Formula, Space group, Theory, Mean distance from W to its 6 nearest neighbours [Å]
monoclinic NbWO4, #14, DFT-PBE, 2.037